DFT results

clean Si(001)-(2×1) under −3.0% biaxial strain, reaction SiH2Cl2(g) → SiH2Cl* + Cl* (dissociative adsorption; the two halves go to the two atoms of one dimer) at whichever two nearby dimer atoms give the lowest path (bare Si and bare Si), 2.22 nm² cell | transition-state theory on r2SCAN+rVV10 (remark: this method missed its lab check on barriers) | log10 of the rate of crossing the barrier in s⁻¹ (from the gas at 1 Torr, per free site, 400 °C): 3.0 | log10 of the rate of crossing the barrier in s⁻¹ (from the gas at 1 Torr, per free site, 600 °C): 2.6 | log10 of the rate of crossing the barrier in s⁻¹ (from the gas at 1 Torr, per free site, 800 °C): 2.4 | log10 of the rate of crossing the barrier in s⁻¹ (from the gas at 1 Torr, per free site, 1000 °C): 2.3 | log10 of the rate constant of crossing the barrier in s⁻¹ (from the adsorbed state, 400 °C): 11.1 | log10 of the rate constant of crossing the barrier in s⁻¹ (from the adsorbed state, 600 °C): 11.3